Simulation summary

Zn11In in No. 141
functional: r2SCAN
unscreened plasma energy of free electrons: 5.55 eV
least unscreened plasma energy over polarisations: 5.32 eV
lowest plasmon: 11.78 eV
plasmonic quality −ε1/ε2 at 633 nm: 1.1
sunlight absorbed by an opaque piece: 19 %
daylight through a 10 nm film: 9 %